With transition-state theory on r²SCAN+rVV10, we obtain for the reaction CF3C2H4SH → C3H4F3S* + H* (by S-H scission) on amorphous Al2O3 with 7.2 OH per nm² (1.11 nm² cell, gas at 10 Pa) (remark: this method missed its lab check on sticking probabilities; a lower path may exist; one patch of a glass that a learned potential made; the product can fall back, so it assumes a further step that takes 1 s; the slab has a lower form; with estimated vibrations) a log10(net TOF / s⁻¹) at 150 °C, without competing reactions of -9.3, a log10(net TOF / s⁻¹) at 250 °C, without competing reactions of -10.4, a log10(net TOF / s⁻¹) at 350 °C, without competing reactions of -11.1 and a log10(net TOF / s⁻¹) at 450 °C, without competing reactions of -11.6.
With HSE06 (relaxed in HSE06), we obtain for the Cl_O defect in a-Ga-Zn-O (Ga/Zn = 1/1) (at an O site originally bonded to Ga at 1.83 Å, Ga at 1.84 Å, Zn at 1.98 Å) (remark: a learned potential made the glass; not checked against measurements; one site in one model; the ion has left its site, so it's more like an interstitial near a neutral vacancy) a transition level (+1/-1) below Ec of 0.09 eV.
Calculations on polar Pca2₁ HfO₂ with cation-site fractions of 12.5% Gd and 12.5% Ta (stress-free, one quasi-random Hf24Gd4Ta4O64 cell) with DFT-PBEsol (remark: not checked against measurements) yield a BH of 203 GPa and an isotropic aggregate shear modulus, (GV + GR)/2 of 103 GPa.
Calculations on the transition state of the gas-phase addition RuO4 + SiH4 → RuO2(SiH3O)(OH) (singlet path) with ωB97X-D3(BJ) yield a r(H–Si) for the bond being broken of 1.58 angstrom, a Mayer bond order of the scissile hydrogen–silicon bond of 0.68, a H···O separation in the nascent bond of 1.56 angstrom, a Mayer bond order of the incipient H···O bond of 0.18, a Si···O separation in the nascent bond of 2.39 angstrom and a Mayer bond order of the incipient Si···O bond of 0.23.
Calculations on wurtzite Al₀.₇₅Sc₀.₂₅N doped with 2.08% La on the cation sites (stress-free, one quasi-random Al35Sc12LaN48 cell) with r²SCAN+rVV10 (remark: this method missed its lab check) yield a thickness-mode electromechanical coupling coefficient kt² of 15.1 %.
Calculations on the reaction [C6H6N]* + Ru(EtCp)2 → EtCp* + [C6H6N]Ru(EtCp) (Ru(EtCp)2 = bis(ethylcyclopentadienyl)ruthenium) at a full inhibitor layer of aniline (bound by aniline + OH* → C6H6N* + H2O; 3.6 per nm²), less one molecule per cell, on OH-terminated wz-CoO(0001), 5.7 bridge-bonded OH per nm², a model for cobalt's native oxide (1.40 nm² cell) with HSE06-D3(BJ)//r²SCAN+rVV10 (remark: not checked against measurements; from a constrained structure, not a true saddle) yield an ETS − E(separated reactants) of 2.25 eV and an activation barrier relative to the adsorbed state of 3.36 eV.
With rev-vdW-DF2//r²SCAN+rVV10, we obtain for the removal of one surface atom as SiF(g) on half-OH, half-H terminated Si(100)-(2×1) surface (one of each per dimer, every OH on the same side of the row) with F in place of 3.4 OH per nm² (1.18 nm² cell) (remark: not checked against measurements; an upper bound) an energy required for removal at the least strongly held site found, any ligands being taken from the surface of 5.75 eV.
With PBE0-D3(BJ)/SMD//B3LYP-D4, we obtain for the cleavage of the Ge–H bond in the Ge(SiH₃)₂(OH)–H cluster model of SiGe by OH⁻ in aqueous solution (3 further explicit waters, etchant at 1 mol/L, associative path) (remark: this method missed its lab check; no saddle was found, so a constrained structure stands in for it) a Gibbs free energy change ΔG on going from the separated reactants to the second TS (Ge–H scission) at 25 °C of 100.9 kJ mol⁻¹.
Calculations on an O atom (bonded to 2 In and 1 Zn; to 3 In and 2 Zn without the defect; 3.19 Å from the defect) at an O vacancy (charge +2; the missing O was bonded to 3 In and 1 Zn; nearest metals In at 1.8 Å, Zn at 2.2 Å, In at 2.4 Å, In at 2.6 Å and Zn at 3.3 Å) in InGaZnO₄ quenched into the amorphous state at 270 K ps⁻¹ with LAK on r²SCAN geometries (remark: such values missed their lab check; a learned potential made the glass; includes a lasting rearrangement of the glass) yield an electric quadrupole coupling constant C_Q of the O-17 nucleus of 3.02 MHz.
With r²SCAN+rVV10, we obtain for the reaction HfCp2Me2 → Hf(C5H5)2Me* + Me* (HfCp2Me2 = bis(cyclopentadienyl)dimethylhafnium) on amorphous Ta₂O₅ with 4.7×10¹⁴ OH/cm² (1.27 nm² cell) (remark: not checked against measurements; one patch of a glass that a learned potential made; the slab has a lower form) a ΔE_rxn (separated reactants → adsorbed products) of -1.55 eV.
With ωB97M-V/SMD//B3LYP-D4, we obtain for HCl-induced splitting of NbO(OH)₂-ONbO(OH)₂ (Nb₂O₅ model cluster) at its Nb–O bond under aqueous conditions (3 further explicit waters, etchant at 1 mol/L, its parts already together, a path on which the metal first binds the new group) (remark: this method missed its lab check; the metal has fewer neighbors than in many solids, so may react far more easily than its film; the metal may hold too few waters; ωB97M-V's barriers on metals are below measured ones; forms with a further bridge, which can be much lower, were left out) a largest free energy barrier at 25 °C measured from the reactants or any preceding minimum of 58.9 kJ mol⁻¹ and a log10 of the reaction rate per bond in 1/s from the Eyring equation at 25 °C with the preassociated etchant complex at 1 M of 2.5.
With r²SCAN+rVV10//rev-vdW-DF2, we obtain for molybdenum fluoride (MoF₃) (R-3c) (remark: has imaginary modes; open d shells are described poorly without a U; only collinear orders in a small cell were searched) a net magnetisation per formula unit of 0.00 μ_B and a largest local moment of 2.46 μ_B. Experimentally, MoF3 (R-3c) has an ordered moment of 3 μB (rhombohedral VF3 type, for Mo, approximate, neutron diffraction).
With DFT (LDA), we obtain for TiO₂ in the rutile structure with Ti partially replaced by Er and Ta (1 and 1, respectively, in 8 formula units) (lowest arrangement found, stress-free, space group Cm, the ideal rutile cell's axes a ≤ b, single domain at 0 K and fixed strain) (remark: the same calculation in r2SCAN+rVV10 missed its lab check; the cell is polar, so this may be a frozen ferroelectric's response; undoped rutile TiO2 comes out much too soft) a smallest principal component of the static permittivity tensor of 90.2, an intermediate principal static dielectric constant of 107 and a static dielectric constant εs (largest principal component) of 157.
With CCSD(T)//ωB97X-D3(BJ), we obtain for the protonolysis reaction AlF₃(g) + H₂O₂(g) → Al(OOH)F₂(g) + HF(g) (remark: the same calculation in ωB97M-V missed its lab check on activation energies; the saddle lies below the separated products) a singlet TS enthalpy relative to isolated reactants (T = 298 K) of -4.7 kJ mol⁻¹.
Calculations on gaseous Ge(hmds) (name: (bis(trimethylsilyl)amido)germanium) with PBE0-D3(BJ)//ωB97X-D3(BJ) (remark: not checked against measurements) yield a vertical ionization energy of 6.11 eV, an IE_ad of 5.66 eV, a vertical first electron affinity of 0.51 eV, an adiabatic electron affinity (AEA) of 0.87 eV and a negative-ion vertical detachment energy of 1.14 eV.
With DFT-PBEsol, we obtain for La-doped m-Hf₀.₅Zr₀.₅O₂ (P21/c), 6.25 cat% La, with 1.56% compensating O vacancies (clamped to the polar phase's (111) plane at +2% biaxial strain, in its own lowest orientation, one quasi-random Hf15Zr15La2O63 cell) (remark: not checked against measurements) a mean static dielectric constant at fixed strain of 21.3, a static κ normal to the film at fixed strain, with the long axis about 55° and the 2-fold axis about 55° off the film normal and the normal in the obtuse angle of 21.8, an average high-frequency dielectric constant ε∞ of 5.26, a smallest principal static relative permittivity, strain-clamped of 18.1, an intermediate principal value of the clamped static dielectric tensor of 22.3 and a largest principal static εr at constant strain of 23.6.